Compound & Space group & Theory & Real part of the complex refractive index at 589 nm with excitonic effects & lab value \\
\hline
Ba2GeO4 & P21/m & HSE06+BSE & 1.930 & Ba2GeO4 (orthorhombic, Pnma): refractive index = 1.83 (at 589 nm, least principal value) \\
monoclinic Hf2LaKO6 & C2/m, No. 12 & HSE06+BSE & 1.882 & - \\
tetragonal zirconium germanate & I4_1/amd, No. 141 & HSE06+BSE & 2.095 & - \\
Mg2HfGeO6 & R3 & G0W0+BSE & 1.954 & - \\
SrPbHf2O6 & Cm & HSE06+BSE & 2.247 & - \\
monoclinic MgCa4SrO6 & C2/m, No. 12 & HSE06+BSE & 1.981 & - \\
triclinic Ga3AlY4O12 & P-1, No. 2 & HSE06+BSE & 2.087 & - \\
triclinic CsFr3H4O4 & P1, No. 1 & HSE06+BSE & 1.841 & - \\
chalcopyrite silver aluminium sulfide & I-42d, No. 122 & G0W0+BSE & 2.493 & refractive index = 2.3 (chalcopyrite) \\
monoclinic Ga2AlLi3O6 & C2/m, No. 12 & G0W0+BSE & 1.873 & - \\
MgZnSi2N4 & I-4 & G0W0+BSE & 2.242 & - \\
FrHO & Cmc21 & HSE06+BSE & 1.856 & - \\
orthorhombic Sn2Ca3SrO8 & Amm2, No. 38 & HSE06+BSE & 2.025 & - \\
orthorhombic Al2SiO5 & Cmcm, No. 63 & HSE06+BSE & 1.785 & Al2SiO5 (sillimanite, Pnma): refractive index = 1.65 (average index) \\
monoclinic Ge4N4SO & Cm, No. 8 & HSE06+BSE & 2.217 & - \\
monoclinic AlLaGeO5 & C2/c, No. 15 & HSE06+BSE & 1.974 & - \\
hexagonal gallium(III) nitride & P-6m2, No. 187 & HSE06+BSE & 2.553 & GaN (wurtzite, P63mc): refractive index = 2.3 (300 K) \\
perovskite zinc metagermanate & Pnma, No. 62 & G0W0+BSE & 2.040 & - \\
tetragonal calcium zirconium oxide & I4/mcm, No. 140 & HSE06+BSE & 2.162 & CaZrO3 (orthorhombic perovskite, Pnma): refractive index = 2.06 (at 589 nm, greatest principal value) \\
orthorhombic MgCa3O4 & Cmmm, No. 65 & HSE06+BSE & 1.919 & - \\
cubic BaF2 & Fm-3m & HSE06+BSE & 1.601 & refractive index = 1.47 (at 800 nm) \\
SrCaMg4O6 & C2 & HSE06+BSE & 1.957 & - \\
rock-salt SrO & Fm-3m & G0W0+BSE & 1.984 & refractive index = 1.871 (at 589 nm) \\
monoclinic SnMg2Ge2O8 & C2/m, No. 12 & G0W0+BSE & 1.845 & - \\
rhombohedral AlGaIn2O6 & R-3, No. 148 & G0W0+BSE & 2.085 & - \\
tetragonal Mg3BeS4 & I-42m, No. 121 & HSE06+BSE & 2.328 & - \\
Al3GaGe2O10 & Cm & HSE06+BSE & 1.875 & - \\
Hf2SiGeO8 & I-4m2 & HSE06+BSE & 2.010 & - \\
monoclinic As2SO2 & C2, No. 5 & HSE06+BSE & 2.573 & - \\